Simulation summary

compound; system; theory; remark; Si-Si bond length (min) [Å]; longest Si–Si bond length [Å]; Si(surface)-P(adsorbate) bond distance [Å]
clean Si(100)-p(2×2) with buckled dimers; "surface Si atom (bonded to 2 Si, and to P of the adsorbate; 0.4 Å below the adsorbate-free surface's top heavy atom) beside reacted PCl3 (split into P (on Si) and 3 × Cl (on Si)), coverage 0.85 per nm²"; r2SCAN+rVV10; other products may be lower; 2.30; 2.35; 2.13